Calculated properties

Ge3 Nd3 Y2 (P63/mcm, #193) by r2SCAN meta-GGA → bulk elastic modulus 67 GPa
Co3 Fe1 La4 Si4 (P-42m, #111) by r2SCAN meta-GGA → bulk elastic modulus 53 GPa
Ni5 Ta1 Te2 (I4/mmm, #139) by r2SCAN meta-GGA → bulk elastic modulus 38 GPa
Ga5 Ge1 Ti2 (Cmmm, #65) by r2SCAN meta-GGA → bulk elastic modulus 114 GPa
Ba1 Be1 O2 (Cmce, #64) by r2SCAN+rVV10 → bulk elastic modulus 112 GPa
Na2Y14RhO14I14Br5 (P-1) by r2SCAN meta-GGA → bulk elastic modulus 31 GPa
As1 La3 N1 (Cmcm, #63) by r2SCAN meta-GGA → bulk elastic modulus 71 GPa
Al4 Be1 C6 Nb12 Si1 (P-6, #174) by r2SCAN meta-GGA → bulk elastic modulus 189 GPa
Ba4 F2 Fe3 Ga1 La2 O12 (Pmma, #51) by r2SCAN+U → bulk elastic modulus 121 GPa
C3 In1 Zr4 (P63/mmc, #194) by r2SCAN meta-GGA → bulk elastic modulus 160 GPa
Nd1 O4 Pa1 (I41/amd, #141) by r2SCAN meta-GGA → bulk elastic modulus 203 GPa
Cs1 Ge3 Sn2 (C2/m, #12) by r2SCAN meta-GGA → bulk elastic modulus 39 GPa
N2 Ti1 Zr1 (R-3m, #166) by r2SCAN meta-GGA → bulk elastic modulus 270 GPa
As2 Cs1 Ir4 Re1 Sc1 (P4/mmm, #123) by r2SCAN meta-GGA → bulk elastic modulus 80 GPa
Gd1 La1 O3 (Pnma, #62) by r2SCAN meta-GGA → bulk elastic modulus 138 GPa
Ba1 Cd1 Lu1 P1 Se2 (Cmcm, #63) by r2SCAN+rVV10 → bulk elastic modulus 51 GPa
Cs1 In4 Na3 Te8 (Pccm, #49) by r2SCAN+rVV10 → bulk elastic modulus 22 GPa
Au3 Cu1 Sc4 (Im-3m, #229) by r2SCAN meta-GGA → bulk elastic modulus 112 GPa
As8 Na2 Sn2 Zn7 (Pmmn, #59) by r2SCAN+rVV10 → bulk elastic modulus 59 GPa
As1 Ir1 Pd2 Te2 (Pnma, #62) by r2SCAN meta-GGA → bulk elastic modulus 120 GPa
Ba2 Ca1 O6 Pd3 (Fmmm, #69) by r2SCAN+rVV10 → bulk elastic modulus 92 GPa
Re2RuN (P-6m2) by r2SCAN meta-GGA → bulk elastic modulus 397 GPa
Cu3 O6 W1 (Pa-3, #205) by r2SCAN+U → bulk elastic modulus 134 GPa
Al3 Be2 Cu2 Li1 Mg2 S10 (P21, #4) by r2SCAN meta-GGA → bulk elastic modulus 74 GPa
Bi1 Li1 Mo1 O6 Sr1 (Pna21, #33) by r2SCAN meta-GGA → bulk elastic modulus 36 GPa
Si3N4 (P63/m) by r2SCAN meta-GGA → bulk elastic modulus 183 GPa [experimental value: Si3N4 (γ (cubic spinel), Fd-3m): bulk modulus = 300 GPa (polycrystal)]
Th5Be4Ga2Ge2Si3 (P-6m2) by r2SCAN meta-GGA → bulk elastic modulus 105 GPa
C1 Sc1 Zr1 (R3, #146) by r2SCAN meta-GGA → bulk elastic modulus 116 GPa
O6 Pd3 Sr1 (Cmmm, #65) by r2SCAN meta-GGA → bulk elastic modulus 178 GPa
As3 Ca3 In1 (Pnma, #62) by r2SCAN+rVV10 → bulk elastic modulus 50 GPa
C4 Pb3 Zr6 (P-6m2, #187) by r2SCAN meta-GGA → bulk elastic modulus 113 GPa
LiZnSiO3(OH) (P21) by r2SCAN+D4 → bulk elastic modulus 96 GPa